Calculated properties

| Crystal | Symmetry | Case | Theory | Bulk modulus B_0 [GPa] |
|---|---|---|---|---|
| monoclinic Nb2B5 | No. 12 | - | PBE | 262 |
| hexagonal LiYGa4 | No. 187 | - | r2SCAN | 68 |
| monoclinic NaRe3O2N4 | No. 15 | - | r2SCAN | 107 |
| monoclinic Pt2CrO6 | No. 14 | - | r2SCAN+U | 217 |
| MgZn(CN2)2 | R-3m | - | r2SCAN+rVV10 | 119 |
| cubic GdAuSn | No. 216 | - | r2SCAN | 86 |
| orthorhombic CsLiZrSe3 | No. 63 | NM calculation | r2SCAN | 32 |
| orthorhombic Rh4Pt4Sb | No. 65 | - | r2SCAN | 224 |